Compound; System; Theory; Remark; E_seg at the most favorable segregation site, relative to a substitutional site in bulk Mo (negative if bound) [eV]
argon at the [1-10] tilt Σ3 (111) symmetric coincidence-site-lattice grain boundary in BCC Mo; one impurity atom per 0.69 nm²; RPBE; the same calculation in r2SCAN missed its lab check; -1.64